Compound & Space group & System & Theory & Remark & Result \\
\hline
Ta2Co3Ni3Al4 & #139 & - & vdW-DF & doubtful: the average over energy may be far from the value at the Fermi level itself, and can even change the other way & density of states within about 0.4 eV of the Fermi energy 0.667 states/eV per atom \\
ZrTi4NbN6 & #156 & neutral Ti monovacancy (VTi) (site 3 of 4), cell size N_atoms = 48 & r2SCAN meta-GGA & doubtful: the cells may differ in a second way, such as a distortion that only some of them made, so their differences needn't come from the stated change & density of states within about 0.4 eV of the Fermi energy 0.369 states/eV per atom \\
Ti4ZnInO2 & #187 & Sn incorporated on the Ti sublattice (SnTi) (site 1 of 2), substituted fraction x = 1/16 & HSE06 hybrid DFT & - & density of states within about 0.4 eV of the Fermi energy 0.424 states/eV per atom \\
Sb3AsTe3 & C2/m & - & r2SCAN+D3(BJ) & - & density of states within about 0.4 eV of the Fermi energy 0.156 states/eV per atom \\
ZrAuIn & #186 & - & EV93 & - & density of states within about 0.4 eV of the Fermi energy 0.360 states/eV per atom \\
TiNbGaC & #186 & neutral native Ga interstitial (Ga_i), cell size N_atoms = 32 & r2SCAN meta-GGA & - & density of states within about 0.4 eV of the Fermi energy 0.355 states/eV per atom \\
Au3InBi2 & #63 & - & r2SCAN meta-GGA & - & density of states within about 0.4 eV of the Fermi energy 0.355 states/eV per atom \\
Zr2Ta2MoC5 & #12 & neutral C monovacancy (VC) (next to 6 Ta), cell size N_atoms = 30 & HSEsol+SOC & - & density of states within about 0.4 eV of the Fermi energy 0.234 states/eV per atom \\
Cu8In6Sn6Bi3Sb & #6 & - & HSE06 hybrid DFT & - & density of states within about 0.4 eV of the Fermi energy 0.317 states/eV per atom \\
La4Rh3 & #220 & neutral native Rh interstitial (Rh_i), cell size N_atoms = 28 & HSEsol & doubtful: the average over energy may be far from the value at the Fermi level itself, and can even change the other way & density of states within about 0.4 eV of the Fermi energy 0.468 states/eV per atom \\
A15 V3Pd & - & As incorporated on the Pd sublattice (As_Pd), dopant: As, 25% & PBEsol+SOC & - & density of states within about 0.4 eV of the Fermi energy 1.061 states/eV per atom \\
TaS2 & #166 & Ag incorporated on the Ta sublattice (AgTa), substituted fraction x = 1/8 & r2SCAN+rVV10 & - & density of states within about 0.4 eV of the Fermi energy 0.448 states/eV per atom \\
Sc3Pt2Ag3 & #189 & - & r2SCAN-L & - & density of states within about 0.4 eV of the Fermi energy 0.596 states/eV per atom \\
TiNiAl5 & #160 & Hf incorporated on the Ti sublattice (HfTi), substituted fraction x = 1/4 & AM05 & - & density of states within about 0.4 eV of the Fermi energy 0.522 states/eV per atom \\
CuMnZrS4 & #74 & neutral Zr monovacancy (VZr), cell size N_atoms = 28 & r2SCAN meta-GGA & - & density of states within about 0.4 eV of the Fermi energy 0.389 states/eV per atom; DOS spin polarization near EF 66.72 %; total spin moment ms of the cell 12.01 μB; maximum atom-resolved spin moment 3.589 μB \\
NiRh2S4 & #227 & - & optB88-vdW & - & density of states within about 0.4 eV of the Fermi energy 0.653 states/eV per atom \\
Y5Zr3N8 & #166 & neutral N monovacancy (VN) (next to 3 Y and 3 Zr), cell size N_atoms = 32 & DFT-LDA & - & density of states within about 0.4 eV of the Fermi energy 0.240 states/eV per atom \\
NbMo3Se6Te2 & #156 & neutral Mo monovacancy (VMo) (site 2 of 3), cell size N_atoms = 36 & r2SCAN+rVV10 & - & density of states within about 0.4 eV of the Fermi energy 0.431 states/eV per atom \\
Zr3RuFe2 & #123 & neutral Zr monovacancy (VZr) (14-fold site), cell size N_atoms = 24 & r2SCAN meta-GGA & - & density of states within about 0.4 eV of the Fermi energy 0.760 states/eV per atom; DOS spin polarization near EF -30.79 %; total spin moment ms of the cell 9.369 μB; maximum atom-resolved spin moment 2.422 μB \\
B1 ScSe & - & Lu incorporated on the Sc sublattice (LuSc), substituted fraction x = 1/16 & r2SCAN+SOC & - & density of states within about 0.4 eV of the Fermi energy 0.623 states/eV per atom \\
AgCu2MnSe4 & #121 & Ni incorporated on the Mn sublattice (NiMn), substituted fraction x = 1/4 & r2SCAN meta-GGA & - & density of states within about 0.4 eV of the Fermi energy 0.637 states/eV per atom; DOS spin polarization near EF 24.61 %; total spin moment ms of the cell 7.941 μB; maximum atom-resolved spin moment 3.857 μB \\
MgLa2Co2 & P4/mbm & Al substituting for Co, 1 in 12 & HSE06 hybrid DFT & doubtful: the cell isn't fully relaxed & density of states within about 0.4 eV of the Fermi energy 0.684 states/eV per atom; DOS spin polarization near EF -13.38 %; total spin moment ms of the cell 12.4 μB; maximum atom-resolved spin moment 2.071 μB \\
V6MnIn & #200 & - & MS1 & - & density of states within about 0.4 eV of the Fermi energy 0.959 states/eV per atom \\
Ni & #225 & substitutional Ga (GaNi), substituted fraction x = 1/27 & DFT-LDA & - & density of states within about 0.4 eV of the Fermi energy 1.487 states/eV per atom; DOS spin polarization near EF -54.38 %; total spin moment ms of the cell 14.46 μB; maximum atom-resolved spin moment 0.638 μB \\